DFT results

1. *HCOOH → *CHOH + *O on CO*-precovered Ru(10-15), 8.9 CO* nm⁻², 1.35 nm² cell: RPBE//rev-vdW-DF2 (remark: the layer rearranges into a higher form than its reference, and a lower one may exist; the barrier may be too high, as the path starts above the reactants' lowest state; the search may have missed a lower arrangement of the layer) reverse barrier height, Eb,rev, from products at infinite separation on the surface 0.97 eV
2. reaction CH3OH* → CH3* + OH* on Ir(111) precovered with 1.9 hfac per nm², 1.61 nm² cell, hfac: hexafluoroacetylacetonate: r2SCAN+rVV10//rev-vdW-DF2 (remark: the same calculation in rev-vdW-DF2 missed its lab check on clean surfaces' barriers; the layer rearranges into a higher form than its reference, and a lower one may exist) reverse barrier height, Eb,rev, from products at infinite separation on the surface 2.07 eV
3. the reaction SiH4* + Cl* → SiH3* + HCl* on Si-terminated PtSi(011) (axes b < a < c) precovered with 6.3 Cl per nm², 1.58 nm² cell: r2SCAN+rVV10//rev-vdW-DF2 (remark: the same calculation in rev-vdW-DF2 missed its lab check on clean surfaces' barriers; the surface itself rearranges; only an estimate, as no saddle converged) reverse barrier height, Eb,rev, from products at infinite separation on the surface 0.88 eV
4. reaction SiH* → H* + Si* on Si-terminated Mo3Si(110) precovered with 8.9 C per nm², 1.35 nm² cell: rev-vdW-DF2 (remark: this method missed its lab check on clean surfaces' barriers; the surface itself rearranges; the layer rearranges into a higher form than its reference, and a lower one may exist; an adsorbed atom has sunk below the surface; an adsorbed state may be short-lived; the barrier may be far too high, as the path may not begin at the reactant's lowest pose; may include a further rebuilding of the surface) reverse barrier height, Eb,rev, from products at infinite separation on the surface 1.17 eV
5. reaction Si3H8* + Cl* → SiH3SiH2SiH2* + HCl* on Ni-terminated δ-Ni2Si(100) (axes b < a < c) precovered with 5.7 Cl per nm², 1.05 nm² cell: RPBE//rev-vdW-DF2 (remark: an adsorbed state may be short-lived; an adsorbate has partly split; the barrier may be too high, as the path starts above the reactants' lowest state; the layer rearranges into a higher form than its reference, and a lower one may exist; close to its periodic image, so may depend on the cell's size) reverse barrier height, Eb,rev, from products at infinite separation on the surface 2.12 eV
6. dissociation of adsorbed Si2H6 into 2 adsorbed SiH3 on Mo(321) with 3.0 preadsorbed (CH3)3CN per nm², 1.67 nm² cell: RPBE//rev-vdW-DF2 (remark: the layer has a lower arrangement that the search missed; the layer rearranges into a higher form than its reference, and a lower one may exist; the search may have missed a lower arrangement of the layer; the path may rise further; only an estimate, as no saddle converged; further bonds break past the saddle) reverse barrier height, Eb,rev, from products at infinite separation on the surface 3.72 eV, ETS − E(gas-phase reactant) 0.17 eV
7. the reaction SiHCl3* → SiCl3* + H* on Ru/Si-terminated CsCl-type RuSi(110) precovered with 14.4 Si per nm², 0.97 nm² cell: r2SCAN+rVV10//rev-vdW-DF2 (remark: the same calculation in rev-vdW-DF2 missed its lab check on clean surfaces' barriers; the surface itself rearranges) reverse barrier height, Eb,rev, from products at infinite separation on the surface 1.36 eV
8. reaction SiCl* → Cl* + Si* on Si-terminated tetragonal WSi2(112) precovered with 12.1 O per nm², 1.24 nm² cell: r2SCAN+rVV10//rev-vdW-DF2 (remark: the same calculation in rev-vdW-DF2 missed its lab check on clean surfaces' barriers; the surface itself rearranges; the layer rearranges into a higher form than its reference, and a lower one may exist; the barrier may be far too high, as the path may not begin at the reactant's lowest pose; the saddle has no imaginary mode on a rigid slab; may include a further rebuilding of the surface; the products may have a lower form, or attract) reverse barrier height, Eb,rev, from products at infinite separation on the surface 1.22 eV
9. Si3H8* dissociation to SiH3SiHSiH3* + H* on the (10-12) face of Si-terminated NbSi2 carrying 7.8 CH3O per nm², 1.53 nm² cell: RPBE//rev-vdW-DF2 (remark: the surface itself rearranges; the layer rearranges into a higher form than its reference, and a lower one may exist; the barrier may be too low, as DFT didn't follow the whole path) reverse barrier height, Eb,rev, from products at infinite separation on the surface 0.34 eV
10. Si3H8* → SiH3SiH2SiH2* + H* on Cl-precovered Co/Si-terminated CoSi(100) (8.5 Cl/nm²), 1.17 nm² cell: optB88-vdW//rev-vdW-DF2 (remark: the same calculation in rev-vdW-DF2 missed its lab check on clean surfaces' barriers; the surface itself rearranges; the layer rearranges into a higher form than its reference, and a lower one may exist) reverse barrier height, Eb,rev, from products at infinite separation on the surface 0.32 eV, ETS − E(gas-phase reactant) 0.67 eV
11. SiH2I2* → SiHI2* + H* on the Si-terminated tetragonal MoSi2(112) surface with 2.4 (CH3)3CN/nm² preadsorbed, 1.65 nm² cell: RPBE//rev-vdW-DF2 (remark: the barrier may be too low, as DFT didn't follow the whole path) reverse barrier height, Eb,rev, from products at infinite separation on the surface 0.84 eV, ETS − E(gas-phase reactant) 1.14 eV
12. decomposition of surface-bound SiH2Cl2 to surface-bound SiH2Cl and Cl on Si-terminated TaSi2(10-12) bearing an Cl precoverage of 9.2 per nm², 1.53 nm² cell: RPBE//rev-vdW-DF2 (remark: the surface itself rearranges; the layer rearranges into a higher form than its reference, and a lower one may exist; an adsorbed state may be short-lived; the layer has a lower arrangement that the search missed; counts from the reactant's rearranged layer; the top may be too high, as its layer is in a higher form than the reactant's; may include a further rebuilding of the surface; the layer is metastable; only an estimate, as no saddle converged) reverse barrier height, Eb,rev, from products at infinite separation on the surface 1.44 eV
13. elementary step HCOOH* → COOH* + H* on Rh(111) precovered with 1.9 cyclopentadienyl groups per nm², 1.57 nm² cell: optB88-vdW//rev-vdW-DF2 (remark: the same calculation in rev-vdW-DF2 missed its lab check on clean surfaces' barriers) reverse barrier height, Eb,rev, from products at infinite separation on the surface 1.09 eV
14. Si3H8* dissociation to SiH3SiH2SiH2* + H* on the (111) face of Si-terminated NiSi2 carrying 1.7 PF3 per nm², 1.15 nm² cell: optB88-vdW//rev-vdW-DF2 (remark: the same calculation in rev-vdW-DF2 missed its lab check on clean surfaces' barriers; an adsorbed state may be short-lived; only an estimate, as no saddle converged) reverse barrier height, Eb,rev, from products at infinite separation on the surface 1.51 eV
15. SiH3CH3* → SiH2CH3* + H* on Ni/Si-terminated NiSi(111) with 1.9 Me-amd per nm², 1.54 nm² cell, Me-amd: N,N'-dimethylacetamidinate: optB88-vdW//rev-vdW-DF2 (remark: the same calculation in rev-vdW-DF2 missed its lab check on clean surfaces' barriers; the layer rearranges into a higher form than its reference, and a lower one may exist; the search may have missed a lower arrangement of the layer) reverse barrier height, Eb,rev, from products at infinite separation on the surface 1.39 eV
16. the reaction Al(CH3)3* → Al(CH3)2* + CH3* on Al-terminated RuAl(100) precovered with 1.9 dmbd per nm², 1.61 nm² cell, dmbd: 2,3-dimethylbutadiene: RPBE//rev-vdW-DF2 (remark: the program warned about an electronic state) reverse barrier height, Eb,rev, from products at infinite separation on the surface 1.06 eV
17. reaction H2O* → OH* + H* on Si-terminated IrSi(011) (axes b < a < c) precovered with 5.1 OH per nm², 1.57 nm² cell: RPBE//rev-vdW-DF2 (remark: the layer rearranges into a higher form than its reference, and a lower one may exist) reverse barrier height, Eb,rev, from products at infinite separation on the surface 0.89 eV
18. CH2* → CH* + H* on Al/Rh-terminated RhAl(110) with 5.9 preadsorbed Al(CH3) per nm², 1.01 nm² cell: optB88-vdW//rev-vdW-DF2 (remark: the same calculation in rev-vdW-DF2 missed its lab check on clean surfaces' barriers; an adsorbed state may be short-lived; the surface itself rearranges; only an estimate, as no saddle converged) reverse barrier height, Eb,rev, from products at infinite separation on the surface 0.84 eV
19. SiHCl3* → SiHCl2* + Cl* on Si-terminated C54-TiSi2(111) with preadsorbed N(CH3)2 at 3.7 nm⁻², 1.36 nm² cell: optB88-vdW//rev-vdW-DF2 (remark: the same calculation in rev-vdW-DF2 missed its lab check on clean surfaces' barriers; the layer rearranges into a higher form than its reference, and a lower one may exist; the barrier may be too high, as the path starts above the reactants' lowest state; the surface itself rearranges; only an estimate, as no saddle converged) reverse barrier height, Eb,rev, from products at infinite separation on the surface 1.48 eV